DFT results

PBEsol ΔSCF on r2SCAN+rVV10 geometries gives a surface Hf atom (bonded to 6 O, and to O of the adsorbate; 3.0 Å below the adsorbate-free surface's top heavy atom) beside the adsorbed product of the step O-Hf(C5H5)(NMe2)2* + H2O → O-Hf(C5H5)(NMe2)(OH)* + HNMe2 (earlier: HfCp(NMe2)3 binds at O-H and loses NMe2 as HNMe2) on a-HfO2 functionalized with OH at 6.7 groups/nm² (surface concentration Γ = 0.84 nm⁻²) (remark: its lab check passed, but had no case like this; one small patch, and a learned potential made the glass; its calibration, in a metal, may not carry over; the product may have lower forms; less sure for a transition metal in a compound) a binding energy E_b of the hafnium 4f7/2 level with respect to the vacuum level of the surface without adsorbates (calibrated to one measured line) of 20.63 eV.